Calculated properties

Task: estimate the HSE06 + one-dimensional multiphonon theory result for a pair made of a Nb atom occupying a Hf lattice site and an O vacancy (NbHf–VO) in monoclinic hafnium oxide (O site, CN = 4 (Hf), d_avg = 2.20 Å, M = 1 μB (q = 0), 2 μB (q = -1)) (remark: such values missed their lab check badly, and real capture can be far faster).
Answer: direct multiphonon capture cross-section at 300 K (electron capture at charge 0) 2.1e-16 cm², direct multiphonon capture cross-section at 150 K (electron capture at charge 0) 2.6e-16 cm², direct multiphonon capture cross-section at 450 K (electron capture at charge 0) 1.9e-16 cm², direct multiphonon capture coefficient at 300 K (electron capture at charge 0) 2e-09 cm³/s and activation energy of the capture cross-section near 300 K (electron capture at charge 0) -0.01 eV

Task: estimate the HSE result for a pair made of a P atom occupying a Si lattice site and a H interstitial defect (P_Si–H_i) in α-quartz silica (charge -1, spin 1/2, about C1 symmetry, nucleus: O with 2 Si at 1.61 Å, 3.78 Å from the atom with the most spin) (remark: this charge is never the stable one).
Answer: principal ¹⁷O hyperfine value (smallest in size) -4.91 MHz, principal ¹⁷O hyperfine value (middle in size) -4.94 MHz, principal ¹⁷O hyperfine value (largest in size) -6.79 MHz and core-polarization part of the isotropic ¹⁷O hyperfine coupling 0.22 MHz

Task: estimate the rev-vdW-DF2//r2SCAN+rVV10 result for tricarbonyl(trimethylenemethane)ruthenium adsorbed on a full inhibitor layer of pentanenitrile (bound by BuCN → C5H8N* + ½ H2; 2.5 per nm²) on Ru(0001) (clean surface) (1.57 nm² supercell) (remark: not checked against measurements).
Answer: molecular adsorption energy (negative if bound) -0.61 eV

Q: What does DD-PBE0 on HSE06 geometries give for interstitial N in monoclinic ZrO2 [P21/c] (charge -2, spin 1/2, about C1 symmetry) (remark: this charge is never the stable one)?
A: The net spin on all the N atoms is 0.74 electrons, the net spin on all the O atoms is 0.28 electrons and the net spin on all the Zr atoms is -0.01 electrons.

Task: estimate the r2SCAN+rVV10 on rescaled r2SCAN geometries result for a N interstitial defect (N_i) in titanium (Ti) [P63/mmc, #194] (NH3 and H2 partial pressures of 1 bar each, compound formation neglected) (remark: the same calculation in r2SCAN missed its lab check on heats of solution; beyond the dilute limit, so only a formal value).
Answer: log10 of the solubility in N atoms per host atom (100 °C) 51.2, log10 of the solubility in N atoms per host atom (400 °C) 28.9 and log10 of the solubility in N atoms per host atom (800 °C) 18.8

Q: What does r²SCAN give for P on N's site in wurtzite AlN [P63mc] (charge 0)?
A: The Bader charge of Al (mean over 4 atoms 2.2 Å from the defect's centre) is 2.35 e, the Bader charge of Al (one atom 3.1 Å from the defect's centre) is 2.40 e, the Bader charge of N (mean over 10 atoms 3.2 Å from the defect's centre) is -2.40 e and the Bader charge of N (one atom 4.9 Å from the defect's centre) is -2.41 e.

Q: What does LAK on r2SCAN geometries give for an O atom (bonded to 3 In and 1 Zn; 3.35 Å from the defect) at interstitial H (charge -1; as a hydroxyl; nearest metals In at 2.7 Å, In at 2.8 Å, In at 2.8 Å, Ga at 2.8 Å and Ga at 2.9 Å) in low-density a-InGaZnO4 model with ρ = 4.75 g·cm⁻³ (remark: such values missed their lab check; a learned potential made the glass; it may ionize in a larger cell; metals trap two of the electrons, and in HSE06 such forms are almost never as stable as charge +1; includes a lasting rearrangement of the glass; the sign means little, as η is near 1)?
A: The quadrupole coupling C_Q of ¹⁷O is 1.62 MHz.

Q: What does r²SCAN give for Mo [Im-3m] (in compression along [111], other stresses relaxed)?
A: The transverse strain (along [1-10], at 0.8% compressive strain) is 0.3 %, the transverse strain (along [1-10], at 2% compressive strain) is 0.7 %, the transverse strain (along [1-10], at 4% compressive strain) is 1.3 %, the transverse strain (along [1-10], at 6% compressive strain) is 2.0 %, the transverse strain (along [1-10], at 8% compressive strain) is 2.7 % and the transverse strain (along [1-10], at 10% compressive strain) is 3.5 %.